* LaYO4 (Cm): r2SCAN+D3(BJ) conduction-band effective mass 1.29 m_e
* Sb2STe2 (R-3m), two-dimensional crystal, 2L: rVV10 conduction-band effective mass 0.09 m_e